DFT results

DFT (PBE) predicts that Pb6SSe3Te2 (space group P3m1, no. 156) (remark: doubtful) has an average electron effective mass of 0.12 m_e. GLLB-SC gives Zn2SnGeO6 (space group R3, no. 146) (+0.75% biaxial strain in the (0001) plane) an average electron effective mass of 0.25 m_e. r2SCAN meta-GGA predicts that CsLiSnN2 (space group P-4m2) has an average electron effective mass of 0.24 m_e. DFT (PBE) predicts that HfSnW2N4O4 (space group Cm) has an average electron effective mass of 1.07 m_e. rev-vdW-DF2 predicts that PbGeO2 (space group Cm, no. 8) (at 2 GPa) has an average electron effective mass of 0.44 m_e. DFT (PBEsol) gives BaTiO3 (space group Amm2, no. 38) an average electron effective mass of 0.68 m_e. As measured, BaTiO3 (phase not stated) has an electron mass of 10 m_e (smallest effective mass, slightly oxygen-deficient). DFT (PBEsol) gives BaFCl (space group P4/nmm, no. 129) an average electron effective mass of 0.54 m_e. PBE+D3(BJ) predicts that BiSb3Se4Te2 (space group Pm, no. 6) (-3% biaxial strain in the (001) plane) (remark: doubtful: the gap is so narrow that the bands may be inverted) has an average electron effective mass of 0.17 m_e. r2SCAN+rVV10 gives MgCdPb2O4 (space group I4mm, no. 107) (-0.8% biaxial strain in the (001) plane) an average electron effective mass of 0.38 m_e. optB88-vdW gives RbLiTa2O6 (space group Pmm2) (+2% uniaxial strain along [100], other dimensions held) an average electron effective mass of 0.51 m_e. DFT-LDA predicts that GaB3N2As2 (space group Pmm2) has an average electron effective mass of 0.43 m_e. DFT (PBE) predicts that Y3ScIn4Ga4N12 (space group P3m1, no. 156) has an average electron effective mass of 0.17 m_e. WC gives PbHfO2F2 (space group R3m, no. 160) an average electron effective mass of 0.46 m_e. DFT (PBE) predicts that InGaScAlO6 (space group Cm, no. 8) (+1.5% biaxial strain in the (001) plane) has an average electron effective mass of 0.33 m_e. PBE+D3(BJ) gives W4Se7Te (space group P3m1) an average electron effective mass of 0.48 m_e. r2SCAN+D3(BJ) gives Zn2PI (space group P3m1) an average electron effective mass of 0.22 m_e. DFT (PBE) gives a 2D slab of SnSe2 (+3% biaxial strain in its plane) an average electron effective mass of 0.36 m_e. r2SCAN+D3(BJ) gives MgSn5O6 (space group Pm, no. 6) an average electron effective mass of 0.46 m_e. r2SCAN meta-GGA predicts that Cs2ZrBr3I3 (space group R3m) (+3% biaxial strain in the (0001) plane) (remark: doubtful) has an average electron effective mass of 1.68 m_e. GLLB-SC predicts that γ-Mg2GeO4 (+2% biaxial strain in the (110) plane, other dimensions held) has an average electron effective mass of 0.39 m_e. DFT (PBEsol) predicts that YSc2Ga3N6 (space group C2) has an average electron effective mass of 0.46 m_e. r2SCAN+D3(BJ) gives CsRbH2 (space group R-3m) an average electron effective mass of 0.49 m_e. MS2 gives a sheet of HfS2 (+2.25% biaxial strain in its plane) an average electron effective mass of 0.50 m_e. rev-vdW-DF2 gives CdTeMoO6 (space group P-42_1m, no. 113) (+2.4% biaxial strain in the (001) plane, other dimensions held) an average electron effective mass of 1.92 m_e.